Computed values

Formula, System, Functional, Remark, Result
atomic P on the Rh(111) surface, "1.8 P atoms/nm², most stable site", rev-vdW-DF2, -, maximum host-atom displacement 0.11 Å; host strain energy E_strain 0.16 eV
subsurface interstitial F under the Mo/Si-terminated tetragonal MoSi2(110) surface, "the most weakly bound atom of an adsorbed layer of 9.3 F atoms/nm² (5 per cell), with the others left on the surface, most stable site 2.15 to 4.3 Å deep", rev-vdW-DF2, "metastable, as a structure with a displaced host atom lies lower", maximum displacement of a substrate atom due to all F atoms in the supercell 0.92 Å; F-induced host strain energy (supercell total for all F atoms) 2.89 eV
F/W(110), "the most weakly bound atom of an adsorbed layer of 10.5 F atoms/nm² (6 per cell), with the others left on the surface, most stable site", rev-vdW-DF2, -, maximum displacement of a substrate atom due to all F atoms in the supercell 0.16 Å; F-induced host strain energy (supercell total for all F atoms) 0.55 eV
Ni-terminated δ-Ni2Si(100) slab with S in a subsurface interstitial position, "axes b < a < c, 1.9 S atoms/nm², most stable site 2.15 to 4.3 Å deep", rev-vdW-DF2, "a host atom moved far off its site; metastable, as a structure with a displaced host atom lies over 1 eV lower", maximum host-atom displacement 1.24 Å; host strain energy E_strain 2.95 eV